Relaxed structures from a DFT study of a neutral Ga atom on In's site in clean InSb(110)

They can include metastable forms and reference structures, such as a clean host or a free molecule. Learned potentials proposed many of the starting structures, and made any amorphous part.

A slab (GaH12In53Sb54), relaxed in r2SCAN+rVV10 with the first 24 atoms held:
120
Lattice="13.8336 0 0 0 13.0424 0 0 0 32.5" pbc="T T F"
H 0 1.01 6
H 4.611 1.01 6
H 9.222 1.01 6
H 2.306 3.898 6.024
H 6.917 3.898 6.024
H 11.528 3.898 6.024
H 0 7.532 6
H 4.611 7.532 6
H 9.222 7.532 6
H 2.306 10.419 6.024
H 6.917 10.419 6.024
H 11.528 10.419 6.024
In 0 0 7.429
In 4.611 0 7.429
In 9.222 0 7.429
Sb 2.306 4.891 7.429
Sb 6.917 4.891 7.429
Sb 11.528 4.891 7.429
In 0 6.521 7.429
In 4.611 6.521 7.429
In 9.222 6.521 7.429
Sb 2.306 11.412 7.429
Sb 6.917 11.412 7.429
Sb 11.528 11.412 7.429
In 2.306 3.151 9.666
In 6.917 3.151 9.666
In 11.528 3.151 9.667
In 2.306 9.672 9.668
In 6.917 9.672 9.667
In 11.528 9.673 9.668
Sb 0 1.521 9.771
Sb 4.611 1.521 9.77
Sb 9.222 1.521 9.771
Sb 0 8.043 9.771
Sb 4.611 8.042 9.772
Sb 9.223 8.043 9.771
Sb 2.306 4.769 11.994
Sb 6.917 4.769 11.994
Sb 11.528 4.767 11.997
Sb 2.306 11.289 11.997
Sb 6.917 11.289 11.997
Sb 11.528 11.291 11.996
In -0.001 6.396 12.053
In 4.611 6.397 12.057
In 9.223 6.396 12.054
In 0.001 12.918 12.055
In 4.612 12.917 12.054
In 9.222 12.918 12.056
Sb 0.001 1.516 14.343
Sb 4.611 1.518 14.338
Sb 9.221 1.516 14.343
In 2.305 3.148 14.31
In 6.917 3.148 14.31
In 11.528 3.145 14.315
Sb -0.001 8.037 14.339
Sb 4.611 8.039 14.344
Sb 9.223 8.038 14.339
In 2.304 9.667 14.315
In 6.917 9.668 14.316
In 11.528 9.669 14.313
Sb 2.305 4.772 16.627
Sb 6.918 4.772 16.627
Sb 11.528 4.763 16.637
In 4.611 6.402 16.64
In 9.226 6.399 16.632
In 13.83 6.399 16.633
Sb 2.305 11.287 16.636
Sb 6.916 11.288 16.636
Sb 11.528 11.289 16.634
In 0 12.918 16.636
In 4.611 12.917 16.628
In 9.222 12.918 16.636
Sb 0.003 1.515 18.929
Sb 4.611 1.518 18.917
Sb 9.219 1.514 18.93
In 2.306 3.149 18.944
In 6.917 3.149 18.943
Sb 4.611 8.044 18.934
Sb 9.227 8.044 18.922
Sb 13.829 8.045 18.921
In 11.528 3.145 18.963
In 2.303 9.672 18.962
In 6.919 9.672 18.962
In 11.527 9.685 18.967
In 4.611 6.395 21.218
In 9.222 6.404 21.209
In 13.831 6.404 21.208
In 0.015 12.934 21.231
In 4.611 12.915 21.2
In 9.207 12.933 21.232
Sb 2.303 4.759 21.265
Sb 6.918 4.758 21.265
Sb 11.527 4.759 21.284
Sb 2.31 11.269 21.296
Sb 6.912 11.269 21.296
Sb 11.528 11.305 21.289
Sb 4.61 1.527 23.5
Sb 0.013 1.562 23.531
Sb 9.207 1.563 23.531
Sb 9.231 8.073 23.501
Sb 13.827 8.072 23.5
In 2.332 3.201 23.648
In 6.888 3.201 23.648
Sb 4.612 8.007 23.556
In 11.527 3.191 23.667
In 2.318 9.684 23.673
In 6.907 9.683 23.674
In 11.53 9.723 23.659
Ga 4.61 5.96 25.205
In 0.033 5.928 25.301
In 9.19 5.929 25.3
In 0.003 12.442 25.311
In 4.609 12.431 25.308
In 9.213 12.442 25.31
Sb 11.528 4.576 26.148
Sb 2.458 4.681 26.074
Sb 6.764 4.684 26.072
Sb 2.305 11.068 26.158
Sb 6.914 11.067 26.159
Sb 11.525 11.083 26.155

A slab (GaH12In53Sb54), relaxed in r2SCAN+rVV10 with the first 24 atoms held:
120
Lattice="13.8336 0 0 0 13.0424 0 0 0 32.5" pbc="T T F"
H 0 1.01 6
H 4.611 1.01 6
H 9.222 1.01 6
H 2.306 3.898 6.024
H 6.917 3.898 6.024
H 11.528 3.898 6.024
H 0 7.532 6
H 4.611 7.532 6
H 9.222 7.532 6
H 2.306 10.419 6.024
H 6.917 10.419 6.024
H 11.528 10.419 6.024
In 0 0 7.429
In 4.611 0 7.429
In 9.222 0 7.429
Sb 2.306 4.891 7.429
Sb 6.917 4.891 7.429
Sb 11.528 4.891 7.429
In 0 6.521 7.429
In 4.611 6.521 7.429
In 9.222 6.521 7.429
Sb 2.306 11.412 7.429
Sb 6.917 11.412 7.429
Sb 11.528 11.412 7.429
In 2.306 3.153 9.669
In 6.917 3.151 9.667
In 11.527 3.151 9.667
In 2.306 9.672 9.667
In 6.916 9.672 9.667
In 11.528 9.672 9.667
Sb 0 1.523 9.769
Sb 4.611 1.523 9.769
Sb 9.222 1.522 9.77
Sb 0 8.042 9.772
Sb 4.611 8.041 9.772
Sb 9.222 8.043 9.771
Sb 2.306 4.767 12.001
Sb 6.917 4.767 11.996
Sb 11.527 4.767 11.996
Sb 2.306 11.29 11.995
Sb 6.916 11.29 11.996
Sb 11.529 11.29 11.996
In 0 6.396 12.056
In 4.611 6.395 12.057
In 9.222 6.396 12.055
In 0 12.919 12.051
In 4.611 12.919 12.052
In 9.223 12.917 12.054
Sb -0.001 1.518 14.336
Sb 4.612 1.519 14.336
Sb 9.222 1.511 14.342
In 2.305 3.148 14.322
In 6.92 3.146 14.315
In 11.525 3.146 14.315
Sb 0 8.038 14.342
Sb 4.611 8.039 14.342
Sb 9.222 8.04 14.339
In 2.305 9.668 14.312
In 6.916 9.669 14.314
In 11.528 9.669 14.314
Sb 2.306 4.77 16.643
Sb 6.919 4.773 16.631
Sb 11.525 4.773 16.631
In 0 6.399 16.635
In 4.611 6.399 16.634
In 9.222 6.408 16.637
Sb 2.305 11.287 16.632
Sb 6.913 11.282 16.639
Sb 11.531 11.282 16.638
In 4.612 12.917 16.623
In 9.222 12.911 16.635
In 13.832 12.917 16.625
Sb 4.613 1.523 18.908
Sb 9.222 1.524 18.916
Sb 13.832 1.524 18.907
Sb 0.008 8.025 18.937
Sb 4.602 8.025 18.938
Sb 9.222 8.056 18.928
In 2.306 3.151 18.967
In 6.917 3.157 18.954
In 11.527 3.158 18.954
In 2.306 9.667 18.954
In 6.903 9.672 18.971
In 11.541 9.672 18.971
In 0.018 6.385 21.232
In 4.592 6.385 21.233
In 9.221 6.424 21.219
In 0.012 12.943 21.204
In 4.599 12.943 21.205
In 9.222 12.928 21.204
Sb 2.305 4.697 21.34
Sb 6.92 4.774 21.276
Sb 11.523 4.774 21.276
Sb 2.305 11.282 21.274
Sb 6.907 11.298 21.288
Sb 11.538 11.298 21.288
Sb 0.103 1.625 23.46
Sb 4.507 1.626 23.46
Sb 9.222 1.565 23.488
Sb 0.003 8.071 23.517
Sb 4.609 8.072 23.518
Sb 9.223 8.086 23.522
Ga 2.304 3.167 23.553
In 6.887 3.188 23.643
In 11.557 3.189 23.643
In 2.306 9.721 23.662
In 6.909 9.726 23.668
In 11.537 9.725 23.668
In 0.001 5.871 25.248
In 4.61 5.872 25.247
In 9.222 5.921 25.296
In 0.031 12.516 25.261
In 4.574 12.517 25.261
In 9.22 12.468 25.288
Sb 2.305 4.395 25.917
Sb 6.918 4.548 26.14
Sb 11.526 4.548 26.141
Sb 2.304 11.115 26.139
Sb 11.558 11.15 26.127
Sb 6.882 11.152 26.126

A slab (GaH12In53Sb54), relaxed in r2SCAN+rVV10 with the first 24 atoms held:
120
Lattice="13.8336 0 0 0 13.0424 0 0 0 32.5" pbc="T T F"
H 0 1.01 6
H 4.611 1.01 6
H 9.222 1.01 6
H 2.306 3.898 6.024
H 6.917 3.898 6.024
H 11.528 3.898 6.024
H 0 7.532 6
H 4.611 7.532 6
H 9.222 7.532 6
H 2.306 10.419 6.024
H 6.917 10.419 6.024
H 11.528 10.419 6.024
In 0 0 7.429
In 4.611 0 7.429
In 9.222 0 7.429
Sb 2.306 4.891 7.429
Sb 6.917 4.891 7.429
Sb 11.528 4.891 7.429
In 0 6.521 7.429
In 4.611 6.521 7.429
In 9.222 6.521 7.429
Sb 2.306 11.412 7.429
Sb 6.917 11.412 7.429
Sb 11.528 11.412 7.429
In 2.306 3.153 9.667
In 6.916 3.153 9.667
In 11.528 3.151 9.667
In 2.307 9.67 9.666
In 6.916 9.67 9.666
In 11.528 9.671 9.666
Sb 0.001 1.523 9.77
Sb 4.611 1.523 9.769
Sb 9.221 1.522 9.77
Sb -0.001 8.042 9.77
Sb 4.611 8.039 9.776
Sb 9.223 8.042 9.771
Sb 2.305 4.771 11.995
Sb 6.917 4.771 11.996
Sb 11.528 4.762 12
Sb 2.307 11.289 11.993
Sb 6.916 11.289 11.993
Sb 11.528 11.292 11.993
In 4.611 6.399 12.068
In 9.226 6.396 12.055
In 13.83 6.396 12.055
In 0.001 12.917 12.052
In 4.611 12.918 12.05
In 9.221 12.917 12.053
Sb 0.005 1.508 14.343
Sb 4.611 1.515 14.336
Sb 9.218 1.509 14.343
In 2.305 3.144 14.308
In 6.917 3.144 14.308
In 11.528 3.136 14.317
Sb 9.226 8.046 14.336
Sb 13.83 8.045 14.336
In 2.305 9.67 14.311
In 6.916 9.67 14.311
In 11.528 9.682 14.318
Sb 4.611 8.04 14.358
Sb 2.305 4.771 16.621
Sb 6.918 4.772 16.621
Sb 11.528 4.77 16.626
In -0.001 6.401 16.623
In 9.223 6.401 16.623
Sb 2.316 11.27 16.644
Sb 6.906 11.27 16.644
Sb 11.528 11.311 16.637
In 0.019 12.921 16.646
In 4.611 12.914 16.625
In 9.203 12.922 16.646
In 4.611 6.398 16.653
Sb 0.018 1.549 18.922
Sb 4.611 1.525 18.908
Sb 9.205 1.548 18.923
Sb 9.226 8.044 18.912
Sb 13.829 8.044 18.912
In 11.528 9.683 18.95
In 2.329 3.186 18.964
In 6.894 3.185 18.964
In 11.528 3.155 18.951
Sb 4.611 7.96 19.009
In 2.326 9.64 18.965
In 6.896 9.639 18.965
In 0.02 6.403 21.196
Ga 4.611 6.407 21.175
In 9.201 6.402 21.197
In 0.003 12.939 21.197
In 4.612 12.929 21.193
In 9.219 12.939 21.198
Sb 11.527 4.765 21.274
Sb 2.414 4.854 21.257
Sb 6.807 4.854 21.258
Sb 2.305 11.288 21.259
Sb 6.918 11.287 21.26
Sb 11.528 11.299 21.269
Sb 4.611 7.986 23.339
Sb 4.61 1.548 23.491
Sb 0.023 1.578 23.482
Sb 9.198 1.579 23.483
Sb 9.227 8.069 23.49
Sb 13.829 8.068 23.489
In 2.333 3.234 23.62
In 6.888 3.234 23.621
In 2.331 9.672 23.603
In 6.892 9.671 23.604
In 11.529 9.719 23.643
In 11.528 3.191 23.655
In 4.61 5.926 25.248
In -0.001 5.927 25.291
In 9.224 5.927 25.291
In 0.022 12.447 25.255
In 4.608 12.428 25.268
In 9.194 12.448 25.255
Sb 2.313 4.569 26.133
Sb 6.908 4.572 26.132
Sb 11.528 4.562 26.147
Sb 2.313 11.041 26.097
Sb 6.904 11.041 26.097
Sb 11.525 11.122 26.114

A slab (GaH12In53Sb54), relaxed in r2SCAN+rVV10 with the first 24 atoms held:
120
Lattice="13.8336 0 0 0 13.0424 0 0 0 32.5" pbc="T T F"
H 0 1.01 6
H 4.611 1.01 6
H 9.222 1.01 6
H 2.306 3.898 6.024
H 6.917 3.898 6.024
H 11.528 3.898 6.024
H 0 7.532 6
H 4.611 7.532 6
H 9.222 7.532 6
H 2.306 10.419 6.024
H 6.917 10.419 6.024
H 11.528 10.419 6.024
In 0 0 7.429
In 4.611 0 7.429
In 9.222 0 7.429
Sb 2.306 4.891 7.429
Sb 6.917 4.891 7.429
Sb 11.528 4.891 7.429
In 0 6.521 7.429
In 4.611 6.521 7.429
In 9.222 6.521 7.429
Sb 2.306 11.412 7.429
Sb 6.917 11.412 7.429
Sb 11.528 11.412 7.429
In 2.305 3.156 9.678
In 6.92 3.151 9.667
In 11.524 3.151 9.667
In 2.306 9.672 9.665
In 6.915 9.671 9.666
In 11.529 9.672 9.666
Sb 0 1.525 9.769
Sb 4.611 1.525 9.769
Sb 9.222 1.516 9.773
Sb 0.001 8.042 9.77
Sb 4.61 8.042 9.77
Sb 9.222 8.045 9.768
Sb 2.305 4.767 12.017
Sb 6.92 4.775 11.992
Sb 11.524 4.775 11.992
Sb 2.306 11.288 11.993
Sb 6.911 11.283 11.998
Sb 11.534 11.283 11.999
In 0.001 12.917 12.048
In 4.611 12.917 12.048
In 0.001 6.396 12.053
In 4.61 6.396 12.053
In 9.222 6.409 12.058
In 9.223 12.906 12.055
Sb 0 1.52 14.329
Sb 4.611 1.52 14.329
Sb 9.222 1.518 14.33
In 2.305 3.148 14.344
In 6.917 3.148 14.304
In 11.527 3.148 14.304
Sb 9.222 8.062 14.34
In 2.305 9.665 14.308
In 6.897 9.672 14.327
In 11.547 9.672 14.327
Sb 0.011 8.02 14.35
Sb 4.6 8.021 14.35
Sb 6.92 4.771 16.62
Sb 11.525 4.771 16.62
In 0.02 6.367 16.64
In 4.592 6.367 16.639
In 9.222 6.405 16.616
Sb 2.305 11.293 16.622
Sb 6.898 11.318 16.633
Sb 11.545 11.318 16.633
In 9.222 12.923 16.623
In 0.023 12.955 16.642
In 4.587 12.955 16.642
Sb 2.306 4.691 16.729
Sb 9.222 1.533 18.905
Sb 0.109 1.611 18.903
Sb 4.502 1.611 18.903
Ga 2.305 3.153 18.929
In 6.891 3.152 18.939
In 11.553 3.152 18.94
Sb 4.612 8.043 18.902
Sb 9.222 8.049 18.903
Sb 13.832 8.044 18.901
In 2.305 9.673 18.942
In 6.915 9.678 18.937
In 11.529 9.678 18.936
Sb 2.305 4.678 21.133
In 0.017 6.367 21.158
In 4.592 6.367 21.159
In 9.221 6.404 21.185
Sb 6.899 11.313 21.239
Sb 11.544 11.313 21.239
In 9.222 12.933 21.188
In 0.02 12.962 21.164
In 4.59 12.961 21.165
Sb 6.919 4.756 21.266
Sb 11.524 4.757 21.266
Sb 2.305 11.292 21.259
Sb 0.013 8.05 23.447
Sb 4.599 8.05 23.448
Sb 4.614 1.54 23.487
Sb 9.222 1.537 23.498
Sb 13.83 1.54 23.487
Sb 9.223 8.092 23.461
In 2.305 3.181 23.572
In 6.919 3.185 23.648
In 11.525 3.185 23.648
In 2.306 9.707 23.63
In 6.896 9.713 23.603
In 11.55 9.714 23.603
In 4.615 5.923 25.262
In 13.83 5.923 25.262
In 9.221 5.951 25.265
In 0.003 12.432 25.279
In 4.603 12.432 25.279
In 9.219 12.415 25.276
Sb 2.306 4.542 26.067
Sb 6.924 4.577 26.127
Sb 11.52 4.578 26.126
Sb 2.304 11.059 26.129
Sb 6.905 11.051 26.112
Sb 11.534 11.052 26.112

A slab (GaH12In53Sb54), relaxed in r2SCAN+rVV10 with the first 24 atoms held:
120
Lattice="13.8336 0 0 0 13.0424 0 0 0 32.5" pbc="T T F"
H 0 1.01 6
H 4.611 1.01 6
H 9.222 1.01 6
H 2.306 3.898 6.024
H 6.917 3.898 6.024
H 11.528 3.898 6.024
H 0 7.532 6
H 4.611 7.532 6
H 9.222 7.532 6
H 2.306 10.419 6.024
H 6.917 10.419 6.024
H 11.528 10.419 6.024
In 0 0 7.429
In 4.611 0 7.429
In 9.222 0 7.429
Sb 2.306 4.891 7.429
Sb 6.917 4.891 7.429
Sb 11.528 4.891 7.429
In 0 6.521 7.429
In 4.611 6.521 7.429
In 9.222 6.521 7.429
Sb 2.306 11.412 7.429
Sb 6.917 11.412 7.429
Sb 11.528 11.412 7.429
In 2.306 3.161 9.687
In 6.917 3.151 9.663
In 11.528 3.151 9.663
In 2.306 9.668 9.662
In 6.9 9.675 9.674
In 11.544 9.675 9.674
Sb 0.002 1.528 9.763
Sb 4.609 1.528 9.763
Sb 9.222 1.524 9.765
Sb 0.011 8.025 9.78
Sb 4.6 8.025 9.78
Sb 9.222 8.06 9.765
Sb 6.92 4.775 11.984
Sb 11.525 4.774 11.984
In 9.222 6.407 12.04
Sb 2.306 11.295 11.984
Sb 6.898 11.317 11.992
Sb 11.547 11.317 11.992
In 9.223 12.918 12.044
Sb 2.306 4.691 12.091
In 0.02 6.367 12.063
In 4.591 6.367 12.063
In 0.024 12.952 12.062
In 4.588 12.953 12.062
Sb 9.222 1.529 14.319
Sb 0.108 1.608 14.318
Sb 4.503 1.608 14.318
Ga 2.305 3.148 14.29
In 6.893 3.148 14.295
In 11.552 3.148 14.295
Sb -0.001 8.043 14.32
Sb 4.612 8.044 14.32
Sb 9.222 8.053 14.32
In 2.305 9.671 14.297
In 6.914 9.679 14.293
In 11.531 9.678 14.293
Sb 2.306 4.689 16.488
Sb 6.92 4.771 16.61
Sb 11.525 4.771 16.61
In 0.02 6.366 16.581
In 4.591 6.366 16.58
In 9.222 6.406 16.604
Sb 2.305 11.296 16.611
Sb 6.898 11.32 16.595
Sb 11.546 11.32 16.595
In 9.222 12.924 16.604
In 0.023 12.957 16.584
In 4.588 12.956 16.583
Sb 0 1.526 18.893
Sb 4.612 1.525 18.893
Sb 9.222 1.522 18.895
In 2.306 3.153 18.88
In 6.918 3.154 18.932
In 11.527 3.154 18.932
Sb 0.011 8.022 18.869
Sb 4.6 8.021 18.869
Sb 9.222 8.063 18.882
In 2.306 9.668 18.927
In 6.897 9.674 18.904
In 11.547 9.675 18.904
Sb 2.305 4.762 21.213
In 0 6.405 21.171
In 4.61 6.406 21.172
In 9.222 6.419 21.17
Sb 6.912 11.271 21.241
Sb 11.533 11.271 21.241
In -0.001 12.921 21.174
In 4.612 12.921 21.174
In 9.222 12.911 21.171
Sb 6.92 4.769 21.251
Sb 11.523 4.769 21.252
Sb 2.305 11.278 21.251
Sb 4.613 1.545 23.467
Sb 9.222 1.536 23.467
Sb 13.831 1.544 23.467
Sb 0.002 8.064 23.471
Sb 4.609 8.065 23.472
Sb 9.223 8.068 23.477
In 2.305 3.187 23.595
In 6.921 3.187 23.626
In 11.524 3.187 23.627
In 2.306 9.71 23.634
In 6.915 9.708 23.628
In 11.531 9.708 23.628
In 4.613 5.916 25.265
In 9.222 5.92 25.272
In 13.831 5.916 25.265
In 4.607 12.447 25.271
In 9.219 12.44 25.272
In 13.832 12.446 25.271
Sb 2.305 4.543 26.094
Sb 6.917 4.552 26.12
Sb 11.527 4.552 26.12
Sb 2.303 11.081 26.124
Sb 6.911 11.077 26.119
Sb 11.528 11.077 26.119
